BaZn2Sb2 (Pnma); r2SCAN meta-GGA; formation energy -0.67 eV per atom
MgP₄ (P4₁2₁2); an optimally tuned hybrid; calculated band gap E_g 2.14 eV
VLiO₃ (R3c), (011̄2) facet; r2SCAN meta-GGA; surface energy γ 0.78 J/m²
In₄Rh₃Ru (Cmmm); r²SCAN+rVV10; shear modulus 85 GPa; E-modulus 220 GPa
type-I clathrate Cu₃Ba₄Si₂₀; r2SCAN meta-GGA; V/N 20.5 Å^3/atom
PtS₂O₈ (C2/m); r²SCAN+rVV10; formation energy -1.07 eV per atom
ScLiO₂ (Pnma); r²SCAN+rVV10; bulk modulus B 116 GPa
zinc-blende BeTe, temperature: 300; r²SCAN+rVV10; largest principal value of the r2SCAN BTE lattice thermal conductivity tensor at 300 K 83.51 W/(m·K); lattice contribution to the thermal conductivity at 300 K (directional average, single isotope per element, r2SCAN + BTE) 169.32 W/(m·K); 4ph scattering rate Γ_4ph normalised by the total rate for heat-carrying modes at 300 K (BTE with r2SCAN force constants) 10.5 %; phonon MFP at 50% of cumulative κ_L at 300 K from the Boltzmann transport equation with r2SCAN 178.2 nm; κ_ph,a (300 K, r2SCAN BTE) 83.51 W/(m·K); κ_L along b at 300 K (r2SCAN, phonon BTE) 83.51 W/(m·K)